Ag5Zr4 (I4/mmm) by r2SCAN → interband ε2 (0.5 eV) 60, interband ε2 (0.75 eV) 51, interband ε2 (1 eV) 38, interband ε2 (1.25 eV) 33, interband ε2 (1.5 eV) 26, interband ε2 (2 eV) 24